Stillinger-Weber (force field) gives Cd2Zn2S3Se in R3m, rhombohedral (+3% uniaxial strain parallel to [0001]) a volume of 23.1 Å³ per atom.